Simulation summary

With ωB97X-D3(BJ), we obtain for the gas-phase oxidative addition of GeH4 to Rh(acac) to form RhH(GeH3)(acac) (acac: acetylacetonate) (remark: a species has a lower, rearranged form; the bond is only partly broken in the product) a Ge-H distance (broken bond, in the product) of 1.98 Å, a Ge-H Mayer bond order (broken bond, in the product) of 0.24, a Rh-Ge distance (new bond in the product) of 2.36 Å, a Rh-Ge Mayer bond order (new bond in the product) of 0.87, a Rh-H distance (new bond in the product) of 1.58 Å and a Rh-H Mayer bond order (new bond in the product) of 0.72.